Computed values

Crystal; Symmetry; System; Functional; Work function [eV]
Ca3Mg2In2; Immm, #71; (001)-oriented surface, 10.5 Å film; mBEEF; 2.60
MoNi2Zn; -; (110) slab, about 7 Å thick, with Cr for the outermost Mo; LDA; 4.45
La2PdIn2; C2/m, #12; (010)-oriented surface, 4.0 Å film; r2SCAN+SOC; 3.33
La2O3-type uranium sesquinitride; -; (0001)-oriented surface, 11.3 Å film; LDA; 4.22